Calculated properties

Compound, Space group, Functional, Result
Pr6Fe13Pb, No. 140, r2SCAN, number of 5d electrons per praseodymium atom in filled states 2.3; centre of gravity of the occupied Pr 5d states with respect to the Fermi energy -1.45 eV; number of 3d electrons per iron atom in filled states 6.7; centre of gravity of the occupied Fe 3d states with respect to the Fermi energy -2.50 eV; number of 6s electrons per lead atom in filled states 1.5; centre of gravity of the occupied Pb 6s states with respect to the Fermi energy -8.62 eV
BaPt5Ga3, Cmcm, r2SCAN, unscreened Drude ħω_p 3.40 eV; lowest principal unscreened plasma frequency 2.95 eV; lowest volume plasmon energy Ep 12.20 eV; quasi-static Q_LSPR (−ε1/ε2) at 633 nm 0.11; αs (opaque sample) 40 %; visible light transmittance of a 10 nm film 26 %